DFT results

* clean (110) surface of molybdenum, recoil ejection of Mo from the surface, single trajectory, 8.041 eV recoil of the topmost Mo atom along the outward surface normal, 10 Mo–Mo bonds to the substrate, cell area 0.84 nm², T = 0 K: r2SCAN molecular dynamics kinetic energy of the Mo along the normal (at 14.4 fs) 7.04 eV, kinetic energy of the Mo along the normal (at 26.79 fs) 5.90 eV, kinetic energy of the Mo along the normal (at 43.26 fs) 4.61 eV, kinetic energy of the Mo along the normal (at 62.05 fs) 3.47 eV, kinetic energy of the Mo along the normal (at 80.08 fs) 2.58 eV, kinetic energy of the Mo along the normal (at 105.96 fs) 1.68 eV